First-principles data

We ran PBE on the (010) surface of HfVO4 (Cmmm) (6.7 Å film) (remark: doubtful) and found that its surface energy is 0.44 J/m².
When monoclinic SrSnS$_{2}$ (P2$_{1}$/c) is calculated with r2SCAN, the shortest distance between two atoms is 2.583 Å.
We ran LDA on the (10-10) surface of trigonal Nb$_{2}$CN (P-3m1) (10.4 Å thin film) and found that its work function is 3.82 eV.
When the (11-20) surface of WC-type molybdenum monocarbide (5.8 Å thin film) is calculated with LDA, the work function is 4.68 eV. In experiments on MoC (phase not stated), the work function is 3.8 eV.
When the (100) surface of orthorhombic TiSiGe (Fdd2) (3.7 Å thin film) is calculated with r2SCAN, the density of states within about 0.2 eV of the Fermi level is 0.534 states/eV per atom.
When monoclinic ordered Sn$_{0.2}$Ge$_{0.8}$ (C2/m) is calculated with MACE-MPA-0 (machine-learned potential), the volume is 25.6 Å³ per atom.
We ran rev-vdW-DF2 on Ag2Cr3S6Te (P-62m) (remark: doubtful: it includes the strain energy of another functional's geometry) and found that its formation energy is -0.54 eV per atom.
When Se substituting for S (5-fold site) in covellite CuS (P63/mmc) (1 in 18) is calculated with MACE-MPA-0 (machine-learned potential), the substitution energy is 0.38 eV.
We ran PBEsol on a neutral O interstitial (O$_{\mathrm{i}}$) in rhombohedral TiVO$_{3}$ (R3c) (40-atom host supercell) (remark: not the ground state; doubtful: the moment doesn't fit the electron count, so bands are partly filled on this k-mesh) and found that its net spin moment of the cell is 13.22 μB and its largest spin moment on one atom is 1.298 μB.
When the (11-20) surface of trigonal CaBe$_{2}$As$_{2}$ (P-3m1) (5.8 Å thin film) is calculated with PET-OMat-S+D3(BJ) (machine-learned potential), the surface energy is 1.01 J/m².
We ran PBE on the (110) surface of AgPb (Pm-3m) (15.5 Å film) and found that its density of states within about 0.2 eV of the Fermi level is 0.464 states/eV per atom.
We ran PBE on Cl substituting for O in RuO2 (P42/mnm) (25% Cl) (remark: doubtful: the average over energy may be far from the value at the Fermi level itself, and can even change the other way) and found that its density of states within about 0.4 eV of the Fermi level is 0.581 states/eV per atom.
We ran r²SCAN+D4 on a neutral Te vacancy defect (VTe) in tetradymite-type Sb$_{2}$SeTe$_{2}$ (35 atoms per supercell, pure elements as reference) (remark: doubtful: it includes the strain energy of another functional's geometry) and found that its formation energy is 1.58 eV.
We ran LDA on the (100) surface of tetragonal BaFe$_{2}$S$_{4}$ (I4/m) (10.9 Å thin film) (remark: doubtful) and found that its density of states within about 0.2 eV of the Fermi level is 0.855 states/eV per atom.
We ran PET-MAD-S 1.6 (machine-learned potential) on orthorhombic ordered K$_{0.5}$Rb$_{0.5}$Mg$_{2}$AsS (C222) and found that its volume is 29.9 Å³ per atom.
When monoclinic ordered Al$_{0.5}$Ga$_{0.5}$As$_{0.25}$P$_{0.25}$Sb$_{0.5}$ (Pm) is calculated with PBE, the density is 4.322 g/cm³, the mean distance to the nearest neighbour is 2.495 Å, the lattice constant a is 7.256 Å, the lattice constant b is 4.189 Å, the lattice constant c is 7.271 Å and the β of the conventional cell is 109.3 °.